Computed values

[HSE06 hybrid DFT] orthorhombic AsOBr (No. 57): calculated band-gap energy = 3.31 eV